Formula, Symmetry, System, Theory, Remark, Result
4H-SiC, P6_3mc, "complex formed by Ti on the Si site and Cl on the C site (Ti_Si–Cl_C), 4H polytype, charge +3, on the C site with 4 Si at 1.89 Å and the Si site with 4 C at 1.88 to 1.89 Å, atom: Cl with 3 Si at 2.29 to 2.30 Å and 1 Ti at 2.53 Å, part of the defect", r2SCAN ΔSCF, "such values missed their lab check, which had only other elements", "Cl 2p core-level shift with respect to Cl_C in the +3 charge state -0.20 eV; Cl 2p BE shift due to initial-state effects, relative to the Cl-on-C defect at q = +3 -0.22 eV; final-state relaxation contribution to the Cl 2p BE shift (reference: Cl on the C sublattice at charge +3) 0.02 eV"
Cu2O, Pn-3m, "complex formed by Cl on the O site and Cl on the O site (Cl_O–Cl_O), charge -2, atom: Cl with 6 Cu at 2.35 to 2.88 Å and 1 O at 2.86 Å, part of the defect", r2SCAN ΔSCF, "such values missed their lab check, which had only other elements", "Cl 2p core-level shift with respect to Cl_O in the +1 charge state -4.38 eV; Cl 2p BE shift due to initial-state effects, relative to the Cl-on-O defect at q = +1 -4.34 eV; final-state relaxation contribution to the Cl 2p BE shift (reference: Cl on the O sublattice at charge +1) -0.04 eV"
zinc-blende CdTe, F-43m, "complex formed by P on the Te site and Cl on the Te site (P_Te–Cl_Te), charge 0, atom: Cl with 3 Cd at 2.77 to 2.81 Å, part of the defect", HSE06 ΔSCF on r2SCAN geometries, "such values missed their lab check, which had only other elements", Cl 2p core-level shift with respect to Cl_Te in the +1 charge state -0.26 eV